First-principles data

crystal	case	theory	remark	energy relative to 0.5 perovskite SrTiO3 + 0.5 perovskite CaTiO3 [meV per formula unit]
perovskite superlattice with SrTiO₃ and CaTiO₃ layered parallel to the (111) plane	repeating sequence of 1 then 1 cation planes, unstressed cell	HSE06 on r²SCAN+rVV10 geometries	not checked against measurements	65.8